Calculated properties

Calculations on Sr2HfTiO6 (#123) (uniaxial strain ∥ [100]: +2%, transverse dimensions constant) with SevenNet-0 (machine-learned potential) yield an E(ε) − E(0) of 4.673 meV atom⁻¹ and a longitudinal stress in uniaxial tension (+) or compression (−) of 5.576 GPa. With DFT-PBE, we obtain for Ba4SbNbS8 (#12) (under uniaxial strain of -1.2% in the [010] direction) an E(ε) − E(0) of 1.113 meV atom⁻¹ and a longitudinal stress in uniaxial tension (+) or compression (−) of -1.131 GPa.